First-principles data

With r2SCAN+rVV10, we obtain for KAgZrSe3 (Cmcm) an energy separation between the two highest valence bands of 0.29 eV.

With r2SCAN+rVV10, we obtain for C6H4N2O4 (P2_1/c) an energy separation between the two highest valence bands of 0.00 eV.